DFT results

ZnCdMg2Se4 (Cm) by GGA-PBEsol (remark: without LO-TO splitting) => highest Γ-point phonon frequency 301 cm⁻¹
PbSn3S8 (R-3) by PET-OMat-S (machine-learned potential) => modulus of rigidity (Hill average) 8.87 GPa, isotropic Young's modulus in the Voigt–Reuss–Hill (VRH) scheme 24.74 GPa, highest zone-center phonon frequency of the computed cell 456.6 cm⁻¹, Poisson's ratio νH in the Hill approximation 0.395, longitudinal wave speed cL in a polycrystal 3.486 km/s, transverse sound velocity vt of the polycrystalline aggregate 1.455 km/s
PdCuZnAl (F-43m) by HSE06 hybrid DFT => DOS near EF (about ±0.2 eV) 0.229 states/eV per atom, average band velocity magnitude at EF 14.00 10⁵ m/s, modulus of rigidity (Hill average) 42.66 GPa, isotropic Young's modulus in the Voigt–Reuss–Hill (VRH) scheme 115.9 GPa, elastic stiffness coefficient c11 155.4 GPa, elastic stiffness coefficient c12 126.3 GPa
MoN2 (molybdenum dinitride) (P-6m2), +0.75% biaxial strain parallel to (0001) by DFT-LDA => strain-induced change in total energy 2.043 meV atom⁻¹, mean biaxial stress (tension positive) 5.042 GPa
Ag2Te2Se (C2/m), +1.2% shear strain between [100] and [010] by GGA-PBEsol => DOS near EF (about ±0.2 eV) 0.547 states/eV per atom, strain-induced change in total energy 0.010 meV atom⁻¹, shearing stress 0.016 GPa
SnPbBa2O6 (C2/m) by mTASK (remark: doubtful) => hole conductivity effective mass (directional harmonic mean) 0.694 m0
Si2GeSn (Fmm2), +0.5% uniaxial strain along [001] by HSE06 hybrid DFT (remark: doubtful: the k-mesh, or the interpolation on it, may be too coarse) => strain-induced change in total energy 0.197 meV atom⁻¹, uniaxial stress (+ tensile, − compressive) 0.540 GPa
BeCd3SeTe3 (R3m) by r2SCAN meta-GGA => me* 0.12 m0
PtNiCu2 (P4/mmm) by GGA-PBEsol (remark: without LO-TO splitting) => highest Γ-point phonon frequency 253 cm⁻¹
CuYTe2 (P-3m1) by HSE06 hybrid DFT => lowest Γ-point phonon frequency excluding acoustic modes (imaginary reported as negative) 20.52 cm⁻¹
TiNb2CN2 (Amm2) by PET-OMat-S (machine-learned potential) => lowest Γ-point phonon frequency excluding acoustic modes (imaginary reported as negative) 206.3 cm⁻¹
BaTl2S2Se2 (Cccm) by MACE-MPA-0 (machine-learned potential) => average volume per atom 31.8 A^3/atom